Computed values

crystal, case, method, remark, activation energy of non-dissociative desorption at 250 °C (Arrhenius) [eV], "lg(A/s⁻¹) for desorption of the undissociated molecule, T = 250 °C", log10(k_des/s⁻¹) for molecular desorption at 150 °C, log10(k_des/s⁻¹) for molecular desorption at 250 °C, log10(k_des/s⁻¹) for molecular desorption at 350 °C, log10(k_des/s⁻¹) for molecular desorption at 450 °C
"methyl-terminated amorphous SiO2 with residual OH (2.8 Si-CH3 and 1.4 OH per nm²), a model of SiOCH", "H2O adsorbed on a full inhibitor layer of butylphosphonic acid (bound by BuPO3H2 + OH* → PC4H10O3* + H2O; 0.7 per nm²), 1.45 nm² supercell", transition-state theory on r2SCAN+rVV10, this method missed its lab check on layers' densities and losses; one patch of a glass that a learned potential made; the slab may have a lower form, 0.46, 15.8, 10.3, 11.4, 12.1, 12.6